Simulation summary

Formula & Space group & Case & Theory & Remark & Result \\
\hline
Ti$_3$SiO$_8$ & No. 8 & neutral oxygen vacancy (V$_{O}$) (site 3 of 8), 36-atom supercell & vdW-DF-C09 & - & net spin moment of the cell 1.995 μB; largest spin moment on one atom 0.653 μB \\
Mg$_2$MnSe$_3$ & No. 8 & neutral manganese vacancy (V$_{Mn}$), 30-atom supercell & PBEsol & not the ground state; doubtful: it relaxed to a cell whose proportions differ from the given one's by over 8% & net spin moment of the cell 18 μB; largest spin moment on one atom 3.994 μB \\
Zn$_4$In$_4$PO$_9$ & No. 160 & dopant pair: middle & PBEsol & - & net spin moment of the cell 1.964 μB; largest spin moment on one atom 0.342 μB \\
zinc-blende beryllium selenide & No. 216 & silicon atom occupying a selenium lattice site (Si$_{Se}$), 1 of 27 replaced & MS1 & - & net spin moment of the cell 1.997 μB; largest spin moment on one atom 0.378 μB \\
In2Ga3Al2N7 & Cm & C substituting for N (next to 3 Al and 1 Ga), 1 in 21 & r2SCAN+D3(BJ)-ATM & - & net spin moment of the cell 1 μB; largest spin moment on one atom 0.445 μB \\
paramontroseite VO2 & Pnma & Pb substituting for V, 12.5% Pb & HSE06 & - & net spin moment of the cell 5 μB; largest spin moment on one atom 0.904 μB \\
GaAl$_3$P$_3$As & No. 6 & neutral arsenic vacancy (V$_{As}$), 32-atom supercell & AK13 & doubtful & net spin moment of the cell 0.994 μB \\
alpha-technetium(III) chloride & - & selenium atom occupying a chlorine lattice site (Se$_{Cl}$) (site 2 of 3), 1 of 18 replaced & HSE06 & - & net spin moment of the cell 1 μB; largest spin moment on one atom 1.543 μB \\